DFT results

InGaAlSb3 (P3m1), neutral In vacancy (VIn) (site 2 of 2), 36-atom cell | HSE | calculated E_LUMO − E_HOMO 0.000 eV
U4ReOsAl6 (P-3m1) | r²SCAN | density of states N(E) averaged over approximately E_F ± 0.4 eV 0.819 states/eV per atom | spin polarisation of the electronic states near the Fermi level 59.12 % | max. atomic spin moment m_s 2.505 μB
scheelite-type BaMoO4 | DFT-LDA (remark: doubtful: it includes the strain energy of another functional's geometry) | E_form -2.90 eV per atom; vs experimental value: formation enthalpy -2.702 eV/atom (298 K)
Sc5IrPt4 (P4/mmm) | BEEF-vdW | density of states N(E) averaged over approximately E_F ± 0.4 eV 0.645 states/eV per atom
Ni2In3 (P-3m1), Zr-for-In substitution (ZrIn) (11-fold site), 1 in 27 | r²SCAN | average distance from the dopant site to its 11 nearest neighbors 2.881 angstrom | atomic volume change ΔΩ/Ω_0 0.335 %
Au4CuGa2 (Pbam) | GGA-PBEsol | cell volume per atom 16.2 Å³/atom
chalcopyrite-type CuPN2, B-for-P substitution (BP), 1 in 8 | HSE | calculated widest band gap in the vicinity of the Fermi level 2.271 eV | calculated E_LUMO − E_HOMO 0.687 eV | M_tot per cell 2 μB | max. atomic spin moment m_s 0.504 μB
Lu2S2Te (Immm), (010) surface, 5.2 Å film | SG4 (remark: doubtful: it includes the strain energy of another functional's geometry) | surface formation energy 0.38 J m⁻²
Ir3Co (P-6m2), (11-20) surface, 8.1 Å film | r²SCAN | density of states N(E) averaged over approximately E_F ± 0.2 eV 1.073 states/eV per atom | spin polarisation of the electronic states near the Fermi level -4.36 % | max. atomic spin moment m_s 2.234 μB
MgCd2Te3 (Cc), (010) surface, 20.6 Å film | r²SCAN | ionisation energy 5.68 eV
TaWMo4Al2 (R-3m), (11-20) surface, 11.1 Å film | PET-MAD-S 1.6 (machine-learned potential) | surface formation energy 2.52 J m⁻²
MgZrPtAg (F-43m), (110) surface, 7.0 Å film | mBEEF (remark: doubtful: it includes the strain energy of another functional's geometry) | surface formation energy 1.28 J m⁻²
Mg2HgZnSe4 (I-42m), (100) surface, 11.9 Å film | GGA-PBEsol | conduction band minimum below the vacuum level 4.27 eV
K4AgAu3C8 (Fmmm) | rMS-RPBEl (remark: doubtful: it includes the strain energy of another functional's geometry) | E_form 0.18 eV per atom
Ba2NH (R3m), neutral H interstitial, 28-atom cell | GGA-PBEsol (remark: doubtful) | M_tot per cell 0.273 μB | max. atomic spin moment m_s 0.004 μB
HfSnSe2Te2 (P-3m1), vanadium-for-Hf substitution, 1 in 4 | rVV10 | density of states N(E) averaged over approximately E_F ± 0.4 eV 0.332 states/eV per atom | spin polarisation of the electronic states near the Fermi level 31.37 % | max. atomic spin moment m_s 1.649 μB
TaVSi (Pnma) | SCAN+rVV10 | density of states N(E) averaged over approximately E_F ± 0.4 eV 0.396 states/eV per atom
Pt2AgSe4 (I41/amd), S substituting for Se, 1 in 16 | SOGGA | density of states N(E) averaged over approximately E_F ± 0.4 eV 0.446 states/eV per atom
ordered PbS0.625Se0.375 (P-1), neutral H at an interstitial site (H_i), 32-atom cell, from the pure elements | SevenNet-0 (machine-learned potential) | defect formation enthalpy ΔH_f 0.36 eV
KTlHgSnTe4 (I222) | MACE-MPA-0 (machine-learned potential) | cell volume per atom 36.2 Å³/atom
MoSTe (P3m1), I-for-S substitution (IS) (site 1 of 3), 1 in 12 | rVV10 | substitutional energy 1.38 eV
TmPt3 (Pm-3m), (111) surface, 4.7 Å film | PBEsol+SOC | net magnetic moment μ 0.38 μB/atom
HgZnSTe (P2), As substituting for Te (next to 1 Hg and 3 Zn), 1 in 6 | HSE06+D3(BJ) | calculated widest band gap in the vicinity of the Fermi level 1.112 eV | calculated E_LUMO − E_HOMO 0.000 eV
SiGe (P21/m), neutral Si vacancy (next to 2 Ge and 2 Si), 48-atom cell | GGA-PBEsol | mean outward relaxation of the nearest neighbours around the defect -0.551 angstrom | max. displacement of host atoms 2.126 angstrom
Ba2SnBi2 (Immm), (001) surface, 5.1 Å film | HSE | density of states N(E) averaged over approximately E_F ± 0.2 eV 0.857 states/eV per atom
Yb4As3 (I-43d), neutral N at an interstitial site (N_i), 28-atom cell | HSE | density of states N(E) averaged over approximately E_F ± 0.4 eV 0.335 states/eV per atom
In7NP3As3 (Imm2), Ti-for-In substitution (TiIn) (site 7 of 7), 1 in 14 | GGA-PBEsol | substitutional energy -0.11 eV
YSc2Ga3N6 (C2/m), neutral N vacancy (site 1 of 2), 36-atom cell, from the pure elements | GGA-PBEsol | defect formation enthalpy ΔH_f 3.20 eV
Na3CaYS4 (P-43m) | r²SCAN | E_form -1.58 eV per atom
Ba2LaTaO6 (R-3), Re substituting for Ta, 1 in 4 | vdW-DF-cx (remark: doubtful: it includes the strain energy of another functional's geometry) | substitutional energy 5.49 eV
GeO2 (C2/m), (001) surface, 10.6 Å film | SOGGA | conduction band minimum below the vacuum level 5.46 eV
CsCl-type RhAl | GGA-PBEsol | Poisson's ratio from the Hill-averaged bulk and shear moduli 0.284 | v_L (polycrystal) 6.586 km/s | transverse wave speed c_T in a polycrystalline solid 3.617 km/s | elastic-constant Debye temperature T_D 508.9 K